Computed values

In4NP3 [R3m], +3% biaxial strain in the (0001) plane; PET-OMAD-S (machine-learned potential) (remark: without LO-TO splitting); top zone-centre optical mode 499 cm^-1
TiSnTaSe6 [P3m1]; vdW-DF-C09; density of states N(E) averaged over approximately E_F ± 0.2 eV 0.338 states/eV per atom
Al5 Ni1 Rh4 [P4/m]; HSE12s+SOC; calculated E_g 0.00 eV
Br2 Li2 O1 Rb2 [I4/mmm]; LC-ωPBE; calculated direct band gap 8.593 eV